{"formula": "InGaS3", "sg": "P6_1", "xc": "r2SCAN", "largest electro-optic tensor element rij [pm/V]": 1.36, "(n³r)_max [pm/V]": 17.7, "maximum electro-optic figure of merit n³r/ε (ε along the field) [pm/V]": 1.40}
{"formula": "K3As", "sg": "P63/mmc", "xc": "r2SCAN with spin–orbit coupling", "remark": "The undoped crystal's own electrons and holes change the coefficient by 10 μV/K or more up to 10¹⁹ per cm³ at 600 K and up to 10²⁰ at 900 K, and the second set's often at heavier doping and lower temperature too. Those values, of which some even have their sign reversed, hang on the gap, and on giving electrons and holes the same relaxation time. r2SCAN usually makes a gap too narrow. HSE06 gives these bands a gap of 0.71 eV; The holes are so heavy that they may hop rather than move in bands, which the calculation assumes", "a-axis electrical conductivity per relaxation time σ/τ of the undoped material at 600 K [×10¹⁸ per Ω m s]": 0.098, "a-axis electrical conductivity per relaxation time σ/τ of the undoped material at 900 K [×10¹⁸ per Ω m s]": 0.80, "conductivity-to-relaxation-time ratio (undoped, c direction, 600 K) [×10¹⁸ per Ω m s]": 0.13, "conductivity-to-relaxation-time ratio (undoped, c direction, 900 K) [×10¹⁸ per Ω m s]": 1.1}
{"formula": "SnSe2", "sg": "Fd-3m", "xc": "HSE06 with spin–orbit coupling", "undoped Seebeck coefficient at 600 K [μV/K]": -298, "undoped Seebeck coefficient at 900 K [μV/K]": -243}
{"formula": "BiInS2", "sg": "C2/m", "case": "negative charge carriers (e⁻)", "xc": "HSE06 with spin–orbit coupling", "S at carrier concentration 1e+18 cm⁻³ and T = 600 K [μV/K]": 26, "S at carrier concentration 1e+19 cm⁻³ and T = 600 K [μV/K]": 25, "S at carrier concentration 1e+20 cm⁻³ and T = 600 K [μV/K]": 12, "S at carrier concentration 1e+21 cm⁻³ and T = 600 K [μV/K]": -63}
{"formula": "La3AgSnS7", "sg": "P6_3", "case": "negative charge carriers (e⁻)", "xc": "r2SCAN with spin–orbit coupling", "maximum PF/τ at room temperature [×10¹⁰ W/(m K² s)]": 18, "maximum PF/τ at 600 K [×10¹⁰ W/(m K² s)]": 23, "maximum PF/τ at 900 K [×10¹⁰ W/(m K² s)]": 24}
{"formula": "RbBS3", "sg": "P2_1/c", "case": "at 600 K", "xc": "r2SCAN", "frequency at which the normalised accumulated lattice thermal conductivity for 100 nm crystallites reaches 50% [cm^-1]": 64, "frequency at which the normalised accumulated lattice thermal conductivity for 100 nm crystallites reaches 90% [cm^-1]": 269}
{"formula": "FeB-type YPt", "xc": "r2SCAN", "dω/dP of the highest-frequency phonon [cm-1/GPa]": 3.4, "mode Grüneisen parameter of the highest-frequency phonon": 2.00, "minimum mode Grüneisen parameter for frequencies at or above 50 cm-1": 0.8, "volumetric elastic modulus [GPa]": 109}
{"formula": "K2SrBe2F8", "sg": "R-3m", "case": "negative charge carriers (e⁻)", "xc": "r2SCAN with spin–orbit coupling", "maximum PF/τ at room temperature [×10¹⁰ W/(m K² s)]": 3.2, "maximum PF/τ at 600 K [×10¹⁰ W/(m K² s)]": 8.8, "maximum PF/τ at 900 K [×10¹⁰ W/(m K² s)]": 16}
{"formula": "Ba5Bi2O10", "sg": "Cc", "xc": "r2SCAN", "rms vibrational amplitude of O in the a direction at 298 K [Å]": 0.136, "√⟨u_b²⟩ of O at 298 K [Å]": 0.128, "O c-axis RMS displacement at 298 K [Å]": 0.119}
{"formula": "YbCuAl2", "sg": "R-3m", "xc": "r2SCAN", "mean force-constant self-term for Yb [N/m]": 87, "mean force-constant self-term for Cu [N/m]": 73, "mean force-constant self-term for Al [N/m]": 111}
{"formula": "Mo8P5", "sg": "Pm", "xc": "r2SCAN", "plasma frequency [eV]": 2.9, "Fermi-surface rms of the electron group velocity [×10⁶ m/s]": 0.29, "total DOS at the Fermi level (both spins) [per eV per atom]": 0.55, "electron–phonon coupling constant λ": 0.60, "transport EPC parameter": 0.79, "phonon energy at 50% of the integrated transport EPC strength λtr [meV]": 17}
{"formula": "Cs2AgI3", "sg": "Pnma", "xc": "r2SCAN+rVV10", "maximum phonon frequency [cm^-1]": 120, "frequency of the highest longitudinal optical (LO) mode at the Γ point [cm^-1]": 120, "mean phonon frequency [cm^-1]": 62, "Debye temperature from the mean phonon frequency [K]": 119, "largest phonon band gap [cm^-1]": 0, "ZPE [meV atom⁻¹]": 11.5}